DFT results

[rev-vdW-DF2 on r²SCAN+rVV10 geometries] single Ir atom on freestanding 1H-WSe2 monolayer with one Se vacancy in the top Se layer (remark: the same calculation in r2SCAN+rVV10 missed its lab check): binding energy (at its deepest site, against the free atom, positive if bound) = 6.07 eV, energy relative to the free atom (at the transition state for passing through) = -2.72 eV, energy relative to an adatom on the pristine sheet (at its deepest site) = -3.24 eV, energy relative to an adatom on the pristine sheet (at the transition state for passing through) = 0.11 eV
[harmonic transition-state theory on rev-vdW-DF2] reaction NH3* + Cl* → NH2* + HCl* on Ni/Si-terminated NiSi(010) (axes b < a < c) (remark: this method missed its lab check on barriers; a lower minimum lies just before the saddle): log10 of the forward rate constant in s⁻¹ (200 °C, per site at unit coverages) = 1.3, log10 of the forward rate constant in s⁻¹ (300 °C, per site at unit coverages) = 3.6, log10 of the forward rate constant in s⁻¹ (400 °C, per site at unit coverages) = 5.3